Simulation summary

| compound | space group | case | functional | result |
|---|---|---|---|---|
| In5GaN6 | Pmm2 | - | PBE | bulk elastic modulus 127 GPa |
| magnesium cadmium telluride MgCd₅Te₆ | P3m1 | - | PBEsol | volume 34.1 Å^3/atom |
| spinel ZnCr₂S₄ | - | uniaxial strain ∥ [001]: -1.5% | PBE0 | largest on-site spin moment 2.828 μB |
| alpha-LiAlO₂ | - | ε_biax = +2% in the (0001) plane | r2SCAN+D4 | total energy per atom referenced to zero strain 9.692 meV per atom; mean in-plane stress σ∥ (positive = tensile) 9.924 GPa |